First-principles data

the reaction Rh(EtCp)(CO)2(g) → Rh(s) + cyclo[C(CHCH3)CHCHCHCH](g) + 2 CO(g) + 1/2 H2(g) by rev-vdW-DF2 (remark: this method missed its lab check, putting depositions too far uphill) => electronic reaction energy ΔEr 2.54 eV, Gibbs reaction energy at 200 °C, all gases at 1 bar each 0.55 eV, Gibbs reaction energy at 300 °C, all gases at 1 bar each 0.19 eV, Gibbs reaction energy at 400 °C, all gases at 1 bar each -0.17 eV
reaction of 1 mol of MoF5 gas with 5/6 mol of B2H6 gas yielding 1 mol of solid Mo, 5/3 mol of BF3 gas and 5/2 mol of H2 gas by optB88-vdW//rev-vdW-DF2 (remark: this method missed its lab check, putting depositions too far uphill) => electronic reaction energy ΔEr -4.41 eV, Gibbs reaction energy at 200 °C, all gases at 1 bar each -5.76 eV, Gibbs reaction energy at 300 °C, all gases at 1 bar each -6.00 eV, Gibbs reaction energy at 400 °C, all gases at 1 bar each -6.23 eV
reaction RuCl2(CO)3(g) + 3/2 O2(g) → Ru(s) + 3 CO2(g) + Cl2(g) by r²SCAN+rVV10//rev-vdW-DF2 (remark: this method missed its lab check, putting depositions too far uphill) => electronic reaction energy ΔEr -5.34 eV, Gibbs reaction energy at 200 °C, all gases at 1 bar each -5.91 eV, Gibbs reaction energy at 300 °C, all gases at 1 bar each -6.03 eV, Gibbs reaction energy at 400 °C, all gases at 1 bar each -6.15 eV
reaction Ir(EtCp)(CO)2(g) + 1/4 O2(g) → Ir(s) + cyclo[C(CHCH3)CHCHCHCH](g) + 2 CO(g) + 1/2 H2O(g) by rev-vdW-DF2 (remark: this method missed its lab check, putting depositions too far uphill) => electronic reaction energy ΔEr 1.16 eV, Gibbs reaction energy at 200 °C, all gases at 1 bar each -0.65 eV, Gibbs reaction energy at 300 °C, all gases at 1 bar each -1.00 eV, Gibbs reaction energy at 400 °C, all gases at 1 bar each -1.34 eV
reaction of gaseous MoF6 with 7/2 SiH3Cl(g) to give solid MoSi2, 3/2 SiF4(g), 7/2 H2(g) and 7/2 HCl(g) by optB88-vdW//rev-vdW-DF2 (remark: this method missed its lab check, putting depositions too far uphill) => electronic reaction energy ΔEr -4.78 eV, Gibbs reaction energy at 200 °C, all gases at 1 bar each -6.88 eV, Gibbs reaction energy at 300 °C, all gases at 1 bar each -7.29 eV, Gibbs reaction energy at 400 °C, all gases at 1 bar each -7.70 eV
reaction Ta((CH3)3CN)(N(CH3)2)3(g) + Si2H6(g) → TaSi2(s) + CH3C(CH2)CH3(g) + 2 CH3NCH2(g) + 2 HCN(g) + 13/2 H2(g) by RPBE//rev-vdW-DF2 (remark: this method missed its lab check, putting depositions too far uphill) => electronic reaction energy ΔEr 5.32 eV, Gibbs reaction energy at 200 °C, all gases at 1 bar each -1.93 eV, Gibbs reaction energy at 300 °C, all gases at 1 bar each -3.20 eV, Gibbs reaction energy at 400 °C, all gases at 1 bar each -4.47 eV